Simulation summary

Mg6ZnS7 (R-3m), -1% uniaxial strain along [0001] by PBEsol (remark: doubtful: the result may have an error that comes from the set-up or the analysis) => conduction-band effective mass 0.40 m0
TlGeI3 (R3m, No. 160), under uniaxial strain of +1.6% in the [0001] direction by PBEsol => conduction-band effective mass 0.17 m0
Sn3GeO4 (C2/m), at 6 GPa by GLLB-SC => conduction-band effective mass 0.32 m0
GeZn3O4 (P3m1, No. 156) by PBE => conduction-band effective mass 0.24 m0
Sr2ZrPbO6 (Amm2, No. 38) by PBEsol => conduction-band effective mass 0.27 m0
ordered Hf0.5Zr0.5O2 (R-3m, No. 166) by vdW-DF => conduction-band effective mass 0.94 m0
Sc2In2Al3N7 (R3m, No. 160) by LDA => conduction-band effective mass 0.51 m0
BeY2As2Te (P-6m2, No. 187) by PBEsol => conduction-band effective mass 0.53 m0
cubic PTO by PBEsol (remark: doubtful) => conduction-band effective mass 0.68 m0
ordered Hg0.2Zn0.8S0.8Se0.2 (R3m, No. 160) by PBEsol => conduction-band effective mass 0.12 m0
ordered LiTa0.5Nb0.5O3 (R-3, No. 148) by TPSS => conduction-band effective mass 0.62 m0
SnZnSe2 (P-6m2, No. 187) by rev-vdW-DF2 => conduction-band effective mass 0.49 m0